Crystal & Space group & System & Method & Remark & Result \\
\hline
Sr$_{2}$CuCrO$_{3}$S & #59 & all spins aligned parallel & M08-HX & - & largest spin moment on one atom 2.865 μB \\
Hf$_{3}$MoN$_{3}$ & #160 & pressurized to 1.5 GPa & v2-sregTM & - & density of states within about 0.2 eV of the Fermi level 0.704 states/eV per atom \\
Li$_{4}$UO$_{5}$ & #87 & - & DFT-r2SCAN & without LO-TO splitting & top optical phonon 717 cm⁻¹ \\
MnI$_{3}$ & #193 & two-up, two-down spin sequence & BEEF-vdW & - & net moment 0.00 μB per atom \\
CuNbO3 & C2/m & - & DFT-PBEsol & doubtful & transverse speed of sound in a polycrystal 2.120 km/s; elastic Debye temperature 293.8 K \\
Mg$_{2}$LaTaO$_{6}$ & #148 & pressurized to 10 GPa & DFT-r2SCAN & - & onset of strong absorption (10 per μm) 5.106 eV; reflectance at 589 nm 12.04 %; refractive index at 589 nm 2.062; extinction coefficient at 589 nm 0.000; refractive index at 193 nm 2.220; extinction coefficient at 193 nm 0.948 \\
Rh$_{3}$Ni$_{2}$Cu & #156 & - & DFT-r2SCAN & - & volume 12.7 Å³ per atom \\
ReF$_{6}$ & #148 & pressurized to 2 GPa & r2SCAN+D3(BJ) & - & largest spin moment on one atom 0.530 μB \\
Ni$_{7}$Ag$_{4}$ & #12 & - & EAM (force field) & - & shear modulus (Hill average) 35.82 GPa; Young's modulus (Hill average) 97.95 GPa; Poisson's ratio (Hill average) 0.367; longitudinal speed of sound in a polycrystal 4.283 km/s; transverse speed of sound in a polycrystal 1.962 km/s; elastic Debye temperature 275.3 K \\
Tl$_{2}$VSCl$_{5}$ & #107 & - & DFT (LDA) & doubtful: it includes the strain energy of another functional's geometry & energy of formation -1.06 eV per atom \\
Mg$_{2}$Zr$_{4}$CN & #164 & - & DFT-PBEsol & - & calculated band gap 0.00 eV \\
MgLu3Rh3Cu2 & Amm2 & - & DFT-r2SCAN & - & longest distance from Rh to its first shell of neighbours 2.885 Å \\
LaSi2 & I41/amd & on the lattice of CmSi2 & PBEsol+SOC & - & density of states within about 0.2 eV of the Fermi level 0.526 states/eV per atom \\
TiRu$_{4}$Ge$_{3}$ & #139 & - & DFT-PBEsol & - & bulk modulus 243 GPa \\
NiAu$_{3}$In & #107 & +2% biaxial (100) strain at constant perpendicular cell length & DFT-r2SCAN & - & mean distance to the nearest neighbour 2.785 Å; shortest distance from Au to its first shell of neighbours 2.661 Å; longest distance from Au to its first shell of neighbours 3.337 Å \\
PbPtO3 & Cmcm & on the lattice of BaPtO3 & r2SCAN0 & - & calculated smallest direct gap 2.486 eV \\
Li$_{6}$TiFe$_{5}$O$_{12}$ & #5 & - & PBE+U & - & largest spin moment on one atom 4.270 μB \\
Mg2HfZrN4 & P2/m & +2% biaxial strain in the (001) plane & rev-vdW-DF2 & - & mean electron mass 0.39 electron masses \\
CaPtAs$_{2}$ & #63 & - & PET-OMat-S (machine-learned potential) & - & bulk modulus 83 GPa \\
BaSrLaBiO$_{6}$ & #8 & - & DFT-PBEsol & - & mean electron mass 0.47 electron masses \\
C$_{12}$H$_{12}$Sb$_{2}$S$_{2}$ & #2 & pressurized to 3 GPa & DFT (LDA) & - & calculated smallest direct gap 1.321 eV \\
NaAg3HfTe4 & P-43m & +0.8% uniaxial strain along [001] & DFT (LDA) & - & hole mass (harmonic mean over directions) 0.521 m_e \\
Sc$_{2}$Ga$_{2}$SnO$_{8}$ & #12 & - & MACE-MPA-0 (machine-learned potential) & - & energy of formation -2.52 eV per atom \\
Fe$_{5}$Ir & #65 & pressurized to 2.5 GPa & MACE-MPA-0 (machine-learned potential) & - & volume 12.4 Å³ per atom \\